PBEsol ΔSCF on r²SCAN+rVV10 geometries run on fluorinated bixbyite Y2O3(111), with 3.1 bridging F per nm², surface O atom (bonded to H and 3 Y; 0.6 Å below the adsorbate-free surface's top heavy atom) beside reacted acetylacetone (enol) (split into C5H7O2 (on Y) and H (on O)), coverage 0.52 per nm² (remark: its lab check passed, but had no case like this; other products may be lower) finished: O 1s core ionization energy (relative to the vacuum level of the surface with no adsorbate, calibrated using one experimental peak) = 536.47 eV, ΔBE(O 1s) vs. the substrate peak = 2.25 eV